According to LDA, Zr4AgCu (C2/m) (+1.5% biaxial strain in the (010) plane) has a density of states N(E) averaged over approximately EF ± 0.2 eV of 0.714 states/eV per atom.

Measurements on MnTiO3 (R3c) find a density of 4.68 g/cm³ (LiNbO3 structure (MnTiO3-II)) and a = 5.205, c = 13.7 Å (LiNbO3 structure (MnTiO3 II)). At the PBEsol level, LiNbO3-type manganese titanate shows a D_calc of 4.820 g/cc, an average distance from each atom to its closest neighbor of 1.913 Å, a lattice parameter a of 5.103 Å, a c lattice constant of 13.82 Å and a mean distance between the titanium site and the 6 closest atoms of 1.997 Å.

According to PBEsol, NaLi2F3 (P2/m) (-1% biaxial strain in the (010) plane) has a lattice parameter a of 5.165 Å, a unit-cell edge length b of 3.020 Å, a c lattice constant of 7.306 Å, a D_calc of 2.735 g/cc, an average distance from each atom to its closest neighbor of 2.072 Å and a minimum distance from Na to its nearest neighbors of 2.144 Å.

At the PBEsol level, CdCu3O4 (Pm) shows a volume of 11.8 Å^3/atom.